DFT results

formula & space group & system & method & remark & ²⁷Al isotropic hyperfine coupling constant [MHz] & axial hyperfine coupling constant b of ²⁷Al with A∥ = a + 2b [MHz] \\
\hline
wurtzite aluminum nitride & P6₃mc, No. 186 & Al_N, charge -1, spin 1/2, about Cs symmetry, nucleus: Al with 3 N at 1.89 to 1.90 Å and 1 Al at 2.25 Å, 2.25 Å from the atom with the most spin & DD-PBE0 on HSE06 geometries & the isotropic part lacks core polarization & -25.7 & -1.04 \\
theta-aluminum oxide & - & N_O, charge 0, spin 1/2, on the O site with 3 Al at a mean 1.79 Å, about Cs symmetry, nucleus: Al with 3 O at 1.75 to 1.79 Å and 1 N at 1.82 Å, 1.82 Å from the atom with the most spin, mean of 2 alike & HSE06 & the isotropic part lacks core polarization & -34.4 & -0.86 \\